Computed values

Compound	Symmetry	Case	Method	Remark	Result
Co8Ir15Zn9 (0001)	#156	-	PET-MAD, on structures that it relaxed and DFT didn't	on the Ir3Zn side of (0001), next to Ir	barrier to splitting gaseous N2 by a learned potential, which relaxed the structures 2.20 eV; barrier to splitting adsorbed N2 by a learned potential, which relaxed the structures 2.46 eV; transition-state energy for splitting N2 by a learned potential, which relaxed the structures 2.20 eV
Sc2Si3	Cmcm	(131) surface	PET-MAD, on structures that it relaxed and DFT didn't	on (131), next to Sc and Si	barrier to splitting gaseous N2 by a learned potential, which relaxed the structures 0.33 eV; energy of N2's fragments side by side by a learned potential, which relaxed the structures -2.54 eV
La3Ru2Zn2P (001)	#139	-	PET-MAD, on structures that it relaxed and DFT didn't	on the La side of (001), next to La and Ru	barrier to splitting gaseous N2 by a learned potential, which relaxed the structures 0.45 eV; barrier to splitting adsorbed N2 by a learned potential, which relaxed the structures 1.27 eV; transition-state energy for splitting N2 by a learned potential, which relaxed the structures 0.45 eV; energy of N2's fragments side by side by a learned potential, which relaxed the structures -1.30 eV
La6Nd4Ir23 (201)	#12	-	PET-MAD, on structures that it relaxed and DFT didn't	on (201), next to Ir, La and Nd	barrier to splitting gaseous N2 by a learned potential, which relaxed the structures 0.10 eV; barrier to splitting adsorbed N2 by a learned potential, which relaxed the structures 1.28 eV; transition-state energy for splitting N2 by a learned potential, which relaxed the structures 0.10 eV; energy of N2's fragments side by side by a learned potential, which relaxed the structures -0.57 eV